Computed values

P4/nmm SnO(001) on I-42d CuInS2(110); r2SCAN+rVV10; work of separation: 0.481 J m-2; shortest distance across the interface: 2.63 Å; dipole-induced potential shift at the interface: -1.02 eV
cubic indium phosphide (111)A covered by indium monoselenide (0001) (P-6m2), coincidence cell 2; r2SCAN+rVV10; work of separation: 0.401 J m-2; shortest distance across the interface: 3.05 Å; dipole-induced potential shift at the interface: 0.163 eV
tetragonal zirconia(101) covered by tetragonal barium orthoplumbate (112); r2SCAN+rVV10; work of separation: 1.44 J m-2; shortest distance across the interface: 2.03 Å; dipole-induced potential shift at the interface: -1.95 eV
monoclinic Pd5B2(100) covered by cubic aluminum(111); r2SCAN+rVV10; work of separation: 3.87 J m-2; shortest distance across the interface: 2.50 Å
tetragonal hafnium oxide (100) covered by tetragonal germanium dioxide (110); r2SCAN+rVV10; work of separation: 1.23 J m-2; shortest distance across the interface: 1.75 Å; dipole-induced potential shift at the interface: 1.88 eV
cubic magnesium oxide (100) covered by cubic ruthenium diselenide (100); r2SCAN+rVV10; work of separation: 0.453 J m-2; shortest distance across the interface: 2.92 Å; dipole-induced potential shift at the interface: 0.358 eV
monoclinic scandium niobate (010) covered by tetragonal titanium aluminide (101); r2SCAN+rVV10 (remark: this method failed a lab check: work of separation); work of separation: 1.81 J m-2
I4/mcm Fe2B(101) on Pnma NiSi(011); r2SCAN+rVV10; work of separation: 4.01 J m-2; shortest distance across the interface: 2.11 Å; ΔΦ (film relative to the substrate): -0.543 eV
cubic gold(111) covered by monoclinic Hf2Te(001); r2SCAN+rVV10; work of separation: 1.72 J m-2; shortest distance across the interface: 2.83 Å; ΔΦ (film relative to the substrate): -1.82 eV
cubic tin telluride (111) covered by cubic barium fluoride (111); r2SCAN+rVV10; work of separation: 0.290 J m-2; shortest distance across the interface: 2.84 Å; dipole-induced potential shift at the interface: -0.591 eV
tetragonal AlGaAs2(001) [zincblende (100)] covered by cubic ruthenium disulfide (100); r2SCAN+rVV10; work of separation: 1.39 J m-2; shortest distance across the interface: 2.56 Å; dipole-induced potential shift at the interface: 0.0200 eV
Pm-3m YZn(100) on I4/mmm Ba4As2O(001); r2SCAN+rVV10 (remark: this method failed a lab check: work of separation); work of separation: 1.12 J m-2
trigonal MgO2H2(0001) covered by tetragonal La2Pd2O5(110); r2SCAN+rVV10; work of separation: 1.01 J m-2; shortest distance across the interface: 1.52 Å; dipole-induced potential shift at the interface: 1.66 eV
P63/mmc MoTe2(0001) on F-43m AgI(111)B; r2SCAN+rVV10; work of separation: 0.256 J m-2; shortest distance across the interface: 2.80 Å; dipole-induced potential shift at the interface: -1.08 eV
orthorhombic nickel monoboride (111) covered by cubic scandium arsenide (100), coincidence cell 3; r2SCAN+rVV10; work of separation: 1.83 J m-2; shortest distance across the interface: 2.15 Å; ΔΦ (film relative to the substrate): -1.04 eV
tetragonal strontium hydride bromide (001) covered by hexagonal Pt2Si3(10-10); r2SCAN+rVV10 (remark: this method failed a lab check: work of separation); work of separation: 0.265 J m-2
cubic thorium dioxide (110) covered by rhombohedral bismuth ferrite (11-20); r2SCAN+rVV10; work of separation: 1.75 J m-2; shortest distance across the interface: 2.18 Å; dipole-induced potential shift at the interface: 1.46 eV
cubic gold(100) covered by orthorhombic zirconium disilicide (010), coincidence cell 4; r2SCAN+rVV10; work of separation: 2.91 J m-2; shortest distance across the interface: 2.55 Å; ΔΦ (film relative to the substrate): -0.865 eV
hexagonal Al4SiC4(10-10) covered by hexagonal tungsten disulfide (0001); r2SCAN+rVV10; work of separation: 0.742 J m-2; shortest distance across the interface: 1.81 Å; dipole-induced potential shift at the interface: 0.749 eV
cubic SiC2N4(110) covered by cubic boron phosphide (110); r2SCAN+rVV10; work of separation: 0.829 J m-2; shortest distance across the interface: 1.47 Å; dipole-induced potential shift at the interface: 0.432 eV
rhombohedral KNdTe2(10-11) covered by cubic vanadium nitride (100); r2SCAN+rVV10 (remark: this method failed a lab check: work of separation); work of separation: 0.382 J m-2
tetragonal tin monoxide (001) covered by cubic aluminum(100); r2SCAN+rVV10 (remark: this method failed a lab check: work of separation); work of separation: 0.553 J m-2
P-3m1 Zr5Te6(11-20) on Pm-3m Ca3BiN(110); r2SCAN+rVV10 (remark: this method failed a lab check: work of separation); work of separation: 1.16 J m-2
hexagonal zirconium diboride (10-11) covered by cubic tantalum carbide (100), coincidence cell 3; r2SCAN+rVV10; work of separation: 2.77 J m-2; shortest distance across the interface: 1.60 Å; ΔΦ (film relative to the substrate): -0.486 eV